formula; space group; functional; remark; energy of formation [eV per atom]; expt.
AgInSn; Amm2; DFT-PBE; doubtful: it includes the strain energy of another functional's geometry; 0.04; -
Ta2O5 (tantalum pentoxide); Cmmm; DFT-r2SCAN; -; -3.10; Ta2O5 (phase not stated): formation enthalpy = -2048 kJ/mol (298 K)
ordered MgSi0.5Ge0.5O3; R3; DFT (LDA); doubtful: it includes the strain energy of another functional's geometry; -2.71; -
ordered AlAs0.75Sb0.25; Amm2; PET-OMat-S (machine-learned potential); -; -0.37; -
YInP2; P4/mmm; SevenNet-l3i5 (machine-learned potential); -; -0.77; -
CdFeTi2O6; Pmc21; PBE+U; -; -2.64; -
Sc2Ba2CuO6; I4/mmm; vdW-DF-C09; -; -2.73; -
Ti4WCN4; Imm2; DFT-PBEsol; doubtful: it includes the strain energy of another functional's geometry; -1.41; -
K4BiNbCl12; R-3m; MACE-MPA-0 (machine-learned potential); -; -1.64; -
Au3CuNi2Sn2; Amm2; DFT-PBE; doubtful: it includes the strain energy of another functional's geometry; 0.00; -
GeSSe; P3m1; rev-vdW-DF2; -; -0.22; -
CsTlClBr; P4mm; PET-MAD-S 1.6 (machine-learned potential); -; -1.66; -
Sr2HfRuO6; I4/m; revTPSS; doubtful: it includes the strain energy of another functional's geometry; -2.62; -
ordered TaWSe3.5Te0.5; P3m1; DFT (LDA); doubtful: it includes the strain energy of another functional's geometry; -0.64; -
ordered InP0.8As0.2; R3m; PET-MAD-S 1.6+D3(BJ) (machine-learned potential); -; -0.36; -
ZrPbGeSiO8; P2; MACE-MPA-0 (machine-learned potential); -; -2.10; -
Mn6InSnC2; P4/mmm; rSCAN; doubtful: it includes the strain energy of another functional's geometry; 0.03; -
GaAlCO; P63mc; MACE-MPA-0 (machine-learned potential); -; -0.73; -
ReAg; Pm-3m; DFT-r2SCAN; -; 1.31; -
ordered Ta0.5Nb0.5N; P3m1; PET-OMAD-S (machine-learned potential); -; -0.89; -
In2NP; P-6m2; PBE+D3; -; 0.58; -
RuNiIrAl2; I4mm; DFT-PBE; -; -0.24; -
ordered Ge0.375Si0.625; Cm; DFT-PBEsol; -; 0.01; -
Bi2S; P-3m1; PBE+D3(BJ); -; -0.21; -
CoCuSi2As2; R3m; DFT-PBEsol; -; -0.04; -
VWSi2; Pmmm; DFT-PBEsol; -; -0.15; -
W3Ta; P2/m; DFT-PBE; -; -0.08; -
Sc3Ni13B2; P6/mmm; DFT-PBE; -; -0.40; -
Ta2WCN2; Pm; DFT-PBE; -; -0.64; -
Zr3CoAl2B; Fd-3m; DFT-PBE; -; -0.55; -
ordered AlAs0.5Sb0.5; Pmm2; LAK; doubtful: it includes the strain energy of another functional's geometry; -0.37; -
Ga3NPAs; P3m1; MACE-MPA-0 (machine-learned potential); -; -0.20; -